Calculated properties

F₂FeNbNiO₄ (Pm, No. 6)
functional: r²SCAN+U
ΔHf: -2.39 eV/atom

K2ICl (R-3m)
functional: r²SCAN+rVV10
hole eff. mass (ab plane): 1.8 m₀

CaMgAu2Zn (I-4m2)
functional: DFT-r2SCAN
remark: metallic, and in good metals electrons carry most of the heat
K/G: 4.02
longitudinal sound velocity: 3.34 km s⁻¹
transverse wave speed cT: 1.44 km s⁻¹
average acoustic velocity: 1.63 km s⁻¹
θ_Debye: 176 K
minimum lattice thermal conductivity κ_min: 0.46 W/(m K)

UAu2Al (Pnma)
functional: DFT-r2SCAN
U spin moment magnitude (with SOC): 2.37 Bohr magnetons

YRhBi₂ intermetallic (I4/mmm, No. 139)
functional: r²SCAN+rVV10
unscreened plasma energy of the conduction electrons: 4.28 eV
smallest eigenvalue of the unscreened plasma frequency tensor: 3.27 eV
lowest plasmon frequency: 14.32 eV
plasmonic quality factor −ε1/ε2 at 633 nm: 0.33
αs (opaque sample): 37 %
visible transmittance T_vis at a film thickness of 10 nm: 30 %

Sc2RuGe2 (Immm)
functional: DFT-r2SCAN
atomic volume: 17.6 A^3/atom

Ta₃Nb₂Au intermetallic (P4/mmm, No. 123)
functional: DFT-r2SCAN
mean Ta Bader volume: 17.4 Å^3
mean Nb Bader volume: 16.7 Å^3
mean Au Bader volume: 21.7 Å^3

C₂₆H₃₉Cl₂DyN₂O₄ (C2, No. 5)
functional: r²SCAN+rVV10
atomic volume: 8.9 A^3/atom

M-europium orthotantalate
functional: r²SCAN shifted to the HSE06 gap
refractive index (589 nm, 61° from c): 2.04
RI at 589 nm (along b): 2.05
principal refractive index at 589 nm (21° from a): 2.11

K3Cu2NiBr9 (C2/m)
functional: r²SCAN+U+rVV10
per-atom electron population of the occupied K(3p) states: 6.0
centroid of the occupied K 3p PDOS (E_VBM = 0): -12.41 eV
per-atom electron population of the occupied Cu(3d) states: 9.6
centroid of the occupied Cu 3d PDOS (E_VBM = 0): -3.20 eV
per-atom electron population of the occupied Ni(3d) states: 8.3
centroid of the occupied Ni 3d PDOS (E_VBM = 0): -3.75 eV

Pt₆AuGa intermetallic (P4/mmm, No. 123)
functional: DFT-r2SCAN
Pt 5d partial density of states at the Fermi level per eV per Pt atom: 1.10
Au 5d partial density of states at the Fermi level per eV per Au atom: 0.34
Ga 4s partial density of states at the Fermi level per eV per Ga atom: 0.23
Ga 4p partial density of states at the Fermi level per eV per Ga atom: 0.12

ClCsI₂Ti (Cmcm, No. 63)
functional: r²SCAN+U+rVV10
ΔHf: -1.62 eV/atom

B₂Fe₅SiV₂ (P4/mbm, No. 127)
functional: DFT-r2SCAN
G-modulus: 199 GPa
Young's modulus of elasticity: 486 GPa
ν: 0.22
crystallographic density Dx: 7.39 g/cm^3
B: 292 GPa
universal anisotropy index A^U: 0.02

B₂CaS₄ (Cccm, No. 66)
functional: DFT-r2SCAN
band gap pressure coefficient: -41.9 meV/GPa
theoretical bandgap volume deformation potential αV: 2.14 eV
theoretical V(∂Eg^dir/∂V): 2.12 eV
B: 51.1 GPa

CaYAgSn intermetallic (F-43m, No. 216)
functional: DFT-r2SCAN
per-atom electron population of the occupied Sn(5p) states: 3.6
band center ε_5p − EF of occupied Sn states: -2.41 eV

La₆O₁₂Sb₄Se₃ (Fd-3m, No. 227)
functional: DFT-r2SCAN
atomic volume: 18.6 A^3/atom

TiNb₂Si₂ (titanium niobium silicide) (P4/mbm, No. 127)
functional: DFT-r2SCAN
real part ε1 of the complex permittivity for 633 nm light: -0.69
absorptive part ε2 of the complex permittivity for 633 nm light: 22

ScZr₂Ru₅B₂ (scandium zirconium ruthenium boride) (P4/mbm, No. 127)
functional: DFT-r2SCAN
wavelength of the dip in reflectivity: 660 nm
R_min at the reflectivity dip: 44 %

Er2Ru2O7 (Fd-3m)
functional: DFT-r2SCAN
largest local spin moment inside an atomic sphere, neglecting 4f moments: 1.18 Bohr magnetons

C16 RhZr₂
functional: DFT-r2SCAN
unscreened plasma frequency: 3.59 eV
root-mean-square Fermi velocity: 2.64 ×10⁵ m/s
electrical resistivity times electron MFP: 11.1 ×10⁻¹⁶ Ω m²
lowest free-carrier plasma energy: 3.56 eV
plasma frequency along the direction where it is highest: 3.66 eV
best-axis ρλ: 10.5 ×10⁻¹⁶ Ω m²

NbRhZn₂ intermetallic (F-43m, No. 216)
functional: DFT-r2SCAN
onset of interband transitions: 0.58 eV
plasmonic quality factor −ε1/ε2 at 633 nm: 0.09
αs (opaque sample): 40 %
visible transmittance T_vis at a film thickness of 10 nm: 12 %
average interband dielectric loss factor ε″ over the 800–2500 nm band: 16

Ra₃NpO₆ (radium neptunium oxide) (C2/m, No. 12)
functional: r²SCAN+U
ΔHf: -3.07 eV/atom

As₅Ba₈Cl (I-4, No. 82)
functional: r²SCAN+rVV10
mean Ba Bader volume: 29.4 Å^3
mean As Bader volume: 43.3 Å^3
mean Cl Bader volume: 34.5 Å^3

V₆Cr₅Ge (vanadium chromium germanide) (Immm, No. 71)
functional: DFT-r2SCAN
nearest-neighbour bond length d(V–Cr): 2.51 Å
nearest-neighbour bond length d(V–Ge): 2.60 Å